We ran r²SCAN on Sn on In's site next to a vacancy of In in CuAu-I ordered InGaAs2 in P-4m2 (In and Ga in alternate (001) planes (the real alloy is mostly random), charge -2) and found that its average Bader charge of 2 In atoms 4.5 Å from the defect center is 0.68 e, its q_Bader(As) for one atom 4.5 Å from the defect center is -0.69 e, its average Bader charge of 4 Ga atoms 5.3 Å from the defect center is 0.64 e and its q_Bader(In) for one atom 6.0 Å from the defect center is 0.68 e.

We ran PBEsol (partly with r2SCAN force constants) + T-matrix and Boltzmann transport on Ge on the Zn site (Ge_Zn) in zinc(II) selenide (charge state +2, free-carrier scattering neglected, defect concentration 1 × 10²⁰ cm⁻³) (remark: the same calculation in r2SCAN missed its lab check on dopants that give free carriers; the defect's scattering is probably a little low; the change in the bonds probably reaches beyond the atoms calculated) and found that its decrease in the lattice contribution to the thermal conductivity at room temperature is 16 % and its additional thermal resistivity at room temperature is 10 m K/kW.

When an O atom (bonded to 3 Zn at 1.90 to 1.93 Å) in amorphous Ga-Zn oxide (Ga:Zn = 1:5) (defect-free, quenched sample 3) is calculated with LAK on r2SCAN geometries (remark: such values missed their lab check; a learned potential made the glass), the electric quadrupole coupling constant C_Q of the O-17 nucleus is 4.03 MHz.

We ran r2SCAN molecular dynamics on the recoil ejection of Br from the surface of initially clean Al(110) surface with Br at a coverage of 2.2 × 10¹⁴ cm⁻² (kick along the outward normal to the Br atom, which has 1 Br-Al bond to the surface and is outermost, 0.90 nm² cell at 0 K, one trajectory after a recoil of 3.346 eV, the departing fragment being the kicked atoms with any ligands that hung on them, less any that have broken away) and found that its local magnetic moment of the ejected fragment (atomic spheres) at 21.57 fs is 0.00 Bohr magnetons, its local magnetic moment of the ejected fragment (atomic spheres) at 40.65 fs is 0.00 Bohr magnetons, its local magnetic moment of the ejected fragment (atomic spheres) at 71.81 fs is 0.00 Bohr magnetons, its local magnetic moment of the ejected fragment (atomic spheres) at 124.84 fs is 0.00 Bohr magnetons, its local magnetic moment of the ejected fragment (atomic spheres) at 156 fs is 0.00 Bohr magnetons and its local magnetic moment of the ejected fragment (atomic spheres) at 239.95 fs is 0.00 Bohr magnetons.

We ran transition-state theory on r2SCAN+rVV10 on the reaction Sn (adatom) + Si (top layer) → Sn (top layer) + Si (adatom) (an adatom's exchange into the top layer) on clean Si0.5Ge0.5(001)-2×1, strained to the lattice of Si (−2.0%) (2.36 nm² cell) (remark: not checked against measurements; a structure isn't fully relaxed; one random arrangement of the alloy) and found that its log₁₀ of the first-order rate constant for barrier crossing at 400 °C, in s⁻¹ is 0.6, its log₁₀ of the first-order rate constant for barrier crossing at 600 °C, in s⁻¹ is 3.4, its log₁₀ of the first-order rate constant for barrier crossing at 800 °C, in s⁻¹ is 5.2 and its log₁₀ of the first-order rate constant for barrier crossing at 1000 °C, in s⁻¹ is 6.4.

We ran PBEsol with a finer k-mesh on r2SCAN+rVV10 geometries on a wurtzite-phase AlN(0001) layer between two platinum (111) contacts held at the same potential (8 cation planes thick, fcc Pt strained to fit the film, single domain, with 1/3 F added for each outermost cation at its top interface, polarized away from the top interface) (remark: the same calculation in HSE06 missed its lab check; an interface reacted) and found that its electron barrier Φe at the interface with negative bound polarization charge is 2.58 eV, its electron barrier height for polarization directed toward the interface is 3.04 eV, its depth of the valence-band maximum below the electrode Fermi level (P away from the interface) is 1.65 eV and its p-type Schottky barrier with polarisation pointing towards the interface is 1.20 eV.

When Cd hopping between interstitial positions in titanium diboride in P6/mmm is calculated with optB86b-vdW on r2SCAN geometries (remark: not checked against measurements; may not be converged with the cell's size), the formation energy of the highest transition state for Cd migration, referenced to bulk Cd is 15.32 eV.

When the reaction SiH2I2* → SiHI2* + H* on Si-terminated CoSi2(111) precovered with 6.3 I per nm² (1.12 nm² cell) is calculated with harmonic transition-state theory on r2SCAN+rVV10//rev-vdW-DF2 (remark: the same calculation in rev-vdW-DF2 missed its lab check on clean surfaces' barriers; the layer has a lower arrangement that the search missed), the base-10 logarithm of the forward reaction rate constant in s⁻¹ at 200 °C is 3.9, the base-10 logarithm of the forward reaction rate constant in s⁻¹ at 300 °C is 5.5, the base-10 logarithm of the forward reaction rate constant in s⁻¹ at 400 °C is 6.7 and the log10 of the reactive sticking probability at 300 °C, assuming no blocking by the layer is -6.0.

When Pca21-phase HfO2 with lanthanum on 6.25% of its cation sites, 1.56% of its O sites vacant to compensate and a further 1.56% vacant without compensation (stress-free boundary conditions, one quasirandom Hf30La2O62 simulation cell, whole-cell polarization switching that swaps polar and spacer layers) is calculated with LDA (remark: not checked against measurements; an electronic state is unsure), the ΔEsw (switching barrier) is 76.4 meV per formula unit and the energy difference between the reversed and initial states at fixed dopant positions is 31.7 meV per formula unit.

We ran PBEsol on HSE06 geometries on a pair made of F on the N site and Mg on the Ga site (F_N–Mg_Ga) in gallium(III) nitride (q = 0, S = 1/2, approximately C1 symmetry) (remark: this charge is never the stable one) and found that its N↑ − N↓ summed over all F atoms is 0.12 electrons, its N↑ − N↓ summed over all Ga atoms is 0.47 electrons, its N↑ − N↓ summed over all Mg atoms is 0.03 electrons and its N↑ − N↓ summed over all N atoms is 0.38 electrons.

When a pair made of Si on the Al site and Ti on the Al site (Si_Al–Ti_Al) in aluminum nitride (charge -1, spin 3/2, about C1 symmetry, nucleus: Al with 4 N at 1.84 to 1.95 Å, 2.9 Å from the atom with the most spin) is calculated with HSE06 (remark: the isotropic part lacks core polarization), the ²⁷Al Fermi contact coupling A_iso is 1.06 MHz and the ²⁷Al anisotropic hyperfine constant b (A∥ = a + 2b) is 2.49 MHz.

We ran PBE0-D3(BJ) on r2SCAN+rVV10 geometries on the reaction Si-O + NH3 → Si-NH2 + H-O of one molecule with one Si-O bond in low-density amorphous SiO2 (representative scissile bond of 1.63 Å, attacked Si center 4-fold coordinated by O, departing O 2-fold by Si with a bond angle of 127°) (remark: barely checked against measurements; the glass is a bond-switching model; other bonds change too; probably about 0.2 eV too low, to judge by coupled cluster on molecules; includes the molecule's move from another atom, where it may react more easily) and found that its barrier to reaction from the molecule's energetically most favourable state beside the bond is 2.43 eV.